Calculated properties

At the r2SCAN meta-GGA level, tetragonal IrNi3La2Si4 (P4mm, #99) shows a real dielectric function ε1(633 nm) of -1.5 and an imaginary permittivity ε″ at 633 nm of 13. At the r2SCAN+rVV10 level, monoclinic SbP3Se9 (Cc, #9) shows a volume per atom of 29.9 Å^3/atom. At the r2SCAN meta-GGA level, tetragonal Ga9InY2 (P4/mmm, #123) shows a real dielectric function ε1(633 nm) of -33 and an imaginary permittivity ε″ at 633 nm of 31. At the r2SCAN meta-GGA level, shandite Pb2Ni3S2 shows a λ at the reflectance dip of 670 nm and a reflectance at the dip minimum of 47 %. According to r2SCAN meta-GGA, Mg2RuPt9 (P4/mmm) has a bulk modulus B of 217 GPa. At the r2SCAN meta-GGA level, Na4Ce3BiS8 (R-3m) shows a VB1–VB2 splitting in the spin channel of the VBM of 0.00 eV and a depth of the opposite-spin valence-band top below the VBM of 0.04 eV. According to r2SCAN meta-GGA, orthorhombic Al2PdLa (Cmcm, #63) has an absorptive part of the interband relative permittivity at 3 eV of 7.1 and an absorptive part of the interband relative permittivity at 5 eV of 8.2. According to r2SCAN meta-GGA, tetragonal RhFeSrP2 (I-4m2, #119) has a largest on-site spin moment (sphere-integrated) of 2.29 μB. At the r2SCAN meta-GGA level, rhombohedral Ti3InS6 (R-3, #148) (remark: metallic, and in good metals electrons carry most of the heat) shows a ratio of bulk to shear moduli (K/G) of 1.53, a longitudinal sound velocity of 4.21 km s⁻¹, a sound velocity vT (shear mode) of 2.49 km s⁻¹, an average speed of sound of 2.76 km s⁻¹, a Debye temperature θD of 288 K and a theoretical minimum κL of 0.63 W/(m·K). According to r2SCAN meta-GGA, tetragonal Sn4AgCu3Ca2 (P-4m2, #115) has a CIELAB lightness L* of 73, an a* (CIELAB colour) of 18, a colour coordinate b* of 1 and a chroma in the CIE L*a*b* colour space of 18. According to r2SCAN meta-GGA, rhombohedral V3Nb3Sb2 (R32, #155) has a volume-normalized absorption cross section of a small nanosphere in water (400–700 nm) of 11 μm²/μm³ and a volume-normalized absorption cross section of a small nanosphere in water (700–1350 nm) of 3.4 μm²/μm³. At the HSE06 hybrid DFT level, tetragonal TiMnGeO6 (P4_2nm, #102) shows a calculated VBM–CBM gap of 2.10 eV. At the r2SCAN meta-GGA level, triclinic GaFe4Mn (P-1, #2) shows a N_3d(EF) of Mn in states/(eV·Mn atom) of 0.58, a N_3d(EF) of Fe in states/(eV·Fe atom) of 0.54, a N_4s(EF) of Ga in states/(eV·Ga atom) of 0.050 and a N_4p(EF) of Ga in states/(eV·Ga atom) of 0.24. According to r2SCAN meta-GGA, rhombohedral InZn2Au4Mg (R-3m, #166) has a volume per atom of 17.2 Å^3/atom. According to r2SCAN meta-GGA, monoclinic Ga2Ba3Ge4 (C2/m, #12) has a Ba 5p electron count per atom (filled states) of 5.9, a centre of gravity of the occupied Ba 5p states with respect to the Fermi energy of -13.83 eV, a Ga 4s electron count per atom (filled states) of 1.2, a centre of gravity of the occupied Ga 4s states with respect to the Fermi energy of -6.57 eV, a Ga 4p electron count per atom (filled states) of 2.5 and a centre of gravity of the occupied Ga 4p states with respect to the Fermi energy of -3.02 eV. At the r2SCAN meta-GGA level, orthorhombic Pt6ZrSc5 (Immm, #71) shows a product of resistivity and electron mean free path along the least favourable axis of 10.6 ×10⁻¹⁶ Ω m². At the r2SCAN meta-GGA level, rhombohedral Rh3Mg3Ge (R-3m, #166) shows a volume per atom of 16.0 Å^3/atom. According to r2SCAN meta-GGA, AgAsO4 (C2/c) has a heat of formation of -0.76 eV per atom. At the r2SCAN+rVV10 level, monoclinic TiSc2Rb3Se6 (C2/m, #12) shows a calculated direct gap Eg^dir of 0.60 eV. At the r2SCAN shifted to the HSE06 gap level, tetragonal VAcO4 (I4_1/amd, #141) shows a refractive index extrapolated to infinite wavelength of 1.95, a high-frequency relative permittivity of 3.82, a refractive index at a wavelength of 589 nm of 2.00, a zero-frequency electronic birefringence Δn(0) of 0.149, a birefringence at a wavelength of 589 nm of 0.162 and a νd of 30. At the r2SCAN meta-GGA level, orthorhombic Ru6Ti5Zr (Immm, #71) shows a nearest-neighbour Ti–Ru distance of 2.61 Å and a nearest-neighbour Zr–Ru distance of 2.71 Å. According to r2SCAN+rVV10, Ga(NO2)(NO3)4 (C2) has an electric field gradient (EFG) Vzz at gallium nuclei of -2.72 ×10²¹ V/m², a quadrupole asymmetry parameter for gallium of 0.04, a magnitude of e²qQ/h at the Ga site of 11.3 MHz and a maximum gallium nuclear quadrupole resonance (NQR) frequency of 5.63 MHz. At the r2SCAN meta-GGA level, rhombohedral Ir3Hf2Mg2 (R-3m, #166) shows a reflectivity at 450 nm of 37 %, a reflectivity at 550 nm of 50 %, a reflectivity at 633 nm of 52 % and a reflectivity at 650 nm of 52 %. At the r2SCAN meta-GGA level, tetragonal MnMoTa4 (P4/mmm, #123) shows a mean imaginary part of the interband dielectric function from 800 to 2500 nm of 35.